Simulation summary

formula & symmetry & system & theory & N(E) within ~0.2 eV of E$_{F}$ [states/eV per atom] \\
\hline
TaNi6Ga & P4/mmm & - & HISS+SOC & 0.138 \\
MgCd & P4/mmm, #123 & in the unit cell of PdCd & hybrid DFT (HSE06) & 0.250 \\
AuSbAs$_{2}$ & I-42d, #122 & - & DFT (r2SCAN) & 0.187 \\
TaRu$_{5}$Si$_{4}$ & P4/mmm, #123 & - & DFT (PBEsol) & 0.365 \\